Calculated properties

We ran r2SCAN+rVV10 on trigonal AlNi2NaO6 [P312] and found that its formation energy is -1.76 eV per atom.

When RbPS3 [C2221] is calculated with HSEsol, the formation energy is -0.76 eV per atom.

When CsGaH4 [Pnma] is calculated with PBEsol, the formation energy is -0.22 eV per atom.

When orthorhombic TiCr2La2BaO9 [Cmmm] is calculated with r2SCAN+U, the formation energy is -3.25 eV per atom.

When tetragonal MnF4 [I4/mmm] is calculated with PBE, the formation energy is -2.16 eV per atom. In the lab, MnF4 (phase not stated) shows a formation enthalpy of -1108 kJ/mol (298 K).

We ran r2SCAN on trigonal UCu3LiO8 [P3m1] and found that its formation energy is -1.54 eV per atom.

When orthorhombic CoK2O3 [Cmcm] is calculated with r2SCAN, the formation energy is -1.47 eV per atom.

We ran PBE on rhombohedral BiRbSe2 [R-3m] and found that its formation energy is -0.79 eV per atom.

We ran r2SCAN+rVV10 on tetragonal Au2MgO4 [I4_1/a] and found that its formation energy is -0.74 eV per atom.

When monoclinic V2Ca5N6 [C2/m] is calculated with r2SCAN+rVV10, the formation energy is -1.34 eV per atom.

We ran r2SCAN+rVV10 on orthorhombic NbCs3S4 [Pnma] and found that its formation energy is -1.52 eV per atom.

When monoclinic ScBaLiSe3 [C2/m] is calculated with vdW-DF3-opt2, the formation energy is -1.78 eV per atom.

When tetragonal VLuH4 [P4/mmm] is calculated with r2SCAN, the formation energy is -0.48 eV per atom.

We ran r2SCAN+rVV10 on orthorhombic WO3 [Cmcm] and found that its formation energy is -2.23 eV per atom. In experiments on WO3 (P21/c), the formation enthalpy is -201.45 kcal/mol (298 K, yellow form).

When rhombohedral Cu3TlS8 [R-3] is calculated with r2SCAN+rVV10, the formation energy is -0.18 eV per atom.

We ran r2SCAN on LiCuGe [Amm2] and found that its formation energy is -0.20 eV per atom.